Calculated properties

Ba2MnP2O8 [C2/m], -1.6% biaxial strain in the (001) plane
functional: r2SCAN meta-GGA
net magnetization: 0.38 μB/atom

Hf6 Pd1 Sn1 [#143]
functional: HSE06 hybrid DFT
theoretical band gap Eg: 0.00 eV

Cd5 Mg2 S1 Te6 [#8], [010] axis strained uniaxially by -1%
functional: r2SCAN meta-GGA
electron band mass: 0.14 m_e

Al4 B1 Ga1 P6 [#8], [010] axis strained uniaxially by +2%
functional: GGA-PBEsol
theoretical min. direct gap: 0.971 eV